Within r2SCAN+rVV10 with HSE06 band edges, Cmcm Zr3AlN(010) on C2/c Nb2O5(001) (remark: this method failed a lab check: a barrier's change between two metals on one substrate) is found to have a barrier height Φ<sub>Bn</sub> of 0.53 eV and a barrier height Φ<sub>Bp</sub> of 3.57 eV.
Within r2SCAN+rVV10 with HSE06 band edges, AgMg(110) on wurtzite-structured BeO(10−10) is found to have a barrier height Φ<sub>Bn</sub> of 4.49 eV.
CdZnTe<sub>2</sub>(110) contacted by Nb<sub>3</sub>Au<sub>2</sub> was studied in r2SCAN with HSE06 band edges (remark: this method failed its lab check), where its barrier height Φ<sub>Bn</sub> equals 0.84 eV and its barrier height Φ<sub>Bp</sub> equals 0.64 eV.
Within r2SCAN with HSE06 band edges, AlAs(110) contacted by Hf<sub>3</sub>Si<sub>2</sub> (remark: this method failed a lab check: a barrier's change between two contacts on one III–V crystal; this method failed a lab check: a barrier's change between two nitrides or other such compounds on Si or Ge) is found to have a barrier height Φ<sub>Bn</sub> of 0.70 eV and a barrier height Φ<sub>Bp</sub> of 1.29 eV.
Within r2SCAN with HSE06 band edges, Si(111) contacted by TaPd<sub>2</sub> (remark: this method failed its lab check) is found to have a barrier height Φ<sub>Bn</sub> of 0.60 eV and a barrier height Φ<sub>Bp</sub> of 0.52 eV.
I4/mcm Zr2Ni(101) on Pnma LaBO3(101) was studied in r2SCAN+rVV10 with HSE06 band edges (remark: this method failed a lab check: a barrier's change between two metals on one substrate), where its barrier height Φ<sub>Bn</sub> equals 1.84 eV and its barrier height Φ<sub>Bp</sub> equals 4.89 eV.
C40 NbGe<sub>2</sub>(10-11) deposited on ferroelectric orthorhombic ZrO<sub>2</sub>(100) was studied in r2SCAN+rVV10 with HSE06 band edges (remark: this method failed a lab check: a barrier's change between two metals on one substrate), where its barrier height Φ<sub>Bn</sub> equals 1.82 eV and its barrier height Φ<sub>Bp</sub> equals 3.68 eV.
Within r2SCAN with HSE06 band edges, GaN(10-10) contacted by YAg (remark: this method failed its lab check) is found to have a barrier height Φ<sub>Bn</sub> of 0.91 eV and a barrier height Φ<sub>Bp</sub> of 2.24 eV.
an a-P<sub>0.9</sub>B<sub>0.1</sub>O<sub>2.4</sub> gate dielectric on Ge was studied in r2SCAN with hybrid band edges (remark: a learned potential made the glass; this method failed its lab check), where its electron tunneling barrier equals 4.708 eV and its hole tunneling barrier equals 4.30 eV.
GaAs(001) contacted by ZrW<sub>2</sub> was studied in r2SCAN with HSE06 band edges (remark: this method failed its lab check), where its barrier height Φ<sub>Bn</sub> equals 0.39 eV and its barrier height Φ<sub>Bp</sub> equals 0.84 eV.
Within r2SCAN with HSE06 band edges, WB2 on diamond(001) (remark: this method failed its lab check) is found to have a barrier height Φ<sub>Bn</sub> of 4.89 eV and a barrier height Φ<sub>Bp</sub> of 0.40 eV.
Tl(10-10)/ML InSe was studied in r2SCAN+rVV10 with HSE06 band edges (remark: this method failed a lab check: a barrier's change between two contacts, against spectra), where its barrier height Φ<sub>Bn</sub> equals 0.085 eV and its barrier height Φ<sub>Bp</sub> equals 2.327 eV.
In(101) on monazite-structured LaPO<sub>4</sub>(001) was studied in r2SCAN+rVV10 with HSE06 band edges, where its barrier height Φ<sub>Bn</sub> equals 2.91 eV.
Within r2SCAN+rVV10 with HSE06 band edges, VS<sub>2</sub>/ML GaS (remark: this method failed a lab check: a barrier's change between two contacts, against spectra) is found to have a barrier height Φ<sub>Bn</sub> of 1.924 eV and a barrier height Φ<sub>Bp</sub> of 1.351 eV.
an a-Ba<sub>0.7</sub>Mg<sub>0.3</sub>O gate dielectric on 4H-SiC was studied in r2SCAN with hybrid band edges (remark: a learned potential made the glass; this method failed a lab check: barrier for electrons), where its electron tunneling barrier equals 0.164 eV.
Within r2SCAN+rVV10 with HSE06 band edges, fcc Co(100) deposited on cubic SrTiO<sub>3</sub>(100) (remark: this method failed a lab check: a barrier's change between two metals on one substrate) is found to have a barrier height Φ<sub>Bn</sub> of 0.42 eV and a barrier height Φ<sub>Bp</sub> of 2.91 eV.
α2-Ti<sub>3</sub>Al(10-10) deposited on cubic CrN(100) was studied in r2SCAN+rVV10 with HSE06 band edges (remark: this method failed a lab check: a barrier's change between two metals on one substrate), where its barrier height Φ<sub>Bn</sub> equals 0.48 eV and its barrier height Φ<sub>Bp</sub> equals 1.14 eV.
cubic VH<sub>2</sub>(111) deposited on hexagonal AlN(10-10) was studied in r2SCAN+rVV10 with HSE06 band edges (remark: this method failed a lab check: a barrier's change between two metals on one substrate), where its barrier height Φ<sub>Bn</sub> equals 2.77 eV and its barrier height Φ<sub>Bp</sub> equals 2.88 eV.
monolayer SnSe2 on Pt(100) was studied in r2SCAN+rVV10 with HSE06 band edges (remark: the sheet didn't stay whole; this method failed a lab check: a barrier's change between two contacts, against spectra), where its barrier height Φ<sub>Bn</sub> equals 0.205 eV and its barrier height Φ<sub>Bp</sub> equals 1.23 eV.
Within r2SCAN+rVV10 with HSE06 band edges, tetragonal MnGa(101) deposited on tetragonal FeF<sub>2</sub>(101) (remark: this method failed a lab check: a barrier's change between two metals on one substrate) is found to have a barrier height Φ<sub>Bn</sub> of 2.08 eV and a barrier height Φ<sub>Bp</sub> of 1.63 eV.
Within r2SCAN with HSE06 band edges, 6H-SiC(0001) contacted by V<sub>2</sub>AlC (remark: this method failed its lab check) is found to have a barrier height Φ<sub>Bn</sub> of 0.12 eV and a barrier height Φ<sub>Bp</sub> of 2.79 eV.
cubic LuMg(100) deposited on wurtz-stannite Cu<sub>2</sub>HgSiS<sub>4</sub>(010) was studied in r2SCAN+rVV10 with HSE06 band edges (remark: this method failed a lab check: a barrier's change between two metals on one substrate), where its barrier height Φ<sub>Bn</sub> equals 0.35 eV and its barrier height Φ<sub>Bp</sub> equals 1.29 eV.
Within r2SCAN with HSE06 band edges, InGaP<sub>2</sub>(110) contacted by Sm (remark: this method failed a lab check: a barrier's change between two contacts on one III–V crystal; this method failed a lab check: a barrier's change between two nitrides or other such compounds on Si or Ge; 4f levels left out) is found to have a barrier height Φ<sub>Bn</sub> of 0.76 eV and a barrier height Φ<sub>Bp</sub> of 0.98 eV.
Within r2SCAN+rVV10 with HSE06 band edges, CuZn(110) on ilmenite-structured ZnTiO<sub>3</sub>(0001) is found to have a barrier height Φ<sub>Bn</sub> of 1.97 eV.